{"formula": "Tl2PdS2 (thallium palladium sulfide)", "sg": "No. 36", "xc": "PET-OMat-S (machine-learned potential)", "remark": "without LO-TO splitting", "top optical phonon [cm-1]": 302}
{"formula": "Co-Pt compound Co2Pt7", "sg": "No. 162", "xc": "DFT-PBEsol", "remark": "without LO-TO splitting", "top optical phonon [cm-1]": 214}
{"formula": "La-Au compound La3Au2", "sg": "No. 139", "xc": "hybrid DFT (HSE06)", "remark": "doubtful: it relaxed to a cell whose proportions differ from the given one's by over 8%", "lowest optical phonon at the zone centre (negative if imaginary) [cm⁻¹]": 41.54}
{"formula": "MgLaPt2Al2", "sg": "P-3m1", "xc": "hybrid DFT (HSE06)", "lowest optical phonon at the zone centre (negative if imaginary) [cm⁻¹]": 68.31}
{"formula": "Mg3Y4Sn", "sg": "R-3m", "case": "-1.6% uniaxial strain along [11-20]", "xc": "DFT (r2SCAN)", "lattice constant c [Å]": 26.20, "density [g/cm³]": 4.256, "mean distance to the nearest neighbour [Å]": 3.213, "shortest distance from Sn to its first shell of neighbours [Å]": 3.244, "longest distance from Sn to its first shell of neighbours [Å]": 3.266, "mean transverse strain [%]": 0.465}
{"formula": "ZnO", "sg": "P63mc", "xc": "GW (G0W0 from PBE)", "calculated smallest direct gap [eV]": 1.829, "experiment": "ZnO (wurtzite, P63mc): band gap = 3.2 eV"}
{"formula": "MgSnSeTe", "sg": "P3m1", "xc": "SCAN", "calculated band gap [eV]": 0.00}
{"formula": "PbZnTe2 (lead zinc telluride)", "sg": "No. 160", "case": "+2% biaxial strain parallel to (0001), zero out-of-plane strain", "xc": "HSE06+D3", "calculated smallest direct gap [eV]": 1.119, "energy relative to the unstrained cell [meV/atom]": 5.899, "mean in-plane stress, positive in tension [GPa]": 1.310}
{"formula": "Bi2SbTe3", "sg": "No. 164", "case": "-4.5% [0001] uniaxial strain", "xc": "PET-OMat-S+D3(BJ) (machine-learned potential)", "energy relative to the unstrained cell [meV/atom]": 4.825, "uniaxial stress, positive in tension [GPa]": -1.083}
{"formula": "Au8Ge (gold germanide)", "sg": "No. 139", "xc": "DFT-PBEsol", "shear modulus (Hill average) [GPa]": 14.34, "Young's modulus (Hill average) [GPa]": 41.75, "elastic constant C11 [GPa]": 167.4, "elastic constant C12 [GPa]": 147.0, "elastic constant C13 [GPa]": 153.9, "elastic constant C33 [GPa]": 169.0}
{"formula": "Nb-Mo-Co compound Nb6MoCo", "sg": "No. 47", "xc": "DFT (r2SCAN)", "density [g/cm³]": 8.847, "mean distance to the nearest neighbour [Å]": 2.769, "lattice constant a [Å]": 3.242, "lattice constant b [Å]": 6.378, "lattice constant c [Å]": 6.465, "mean distance from the Co site to its 8 nearest neighbours [Å]": 2.747}
{"formula": "CsRb3Cu2Sn2", "sg": "Pm", "case": "+1% biaxial strain in the (010) plane", "xc": "DFT (r2SCAN)", "volume [Å³/atom]": 40.3}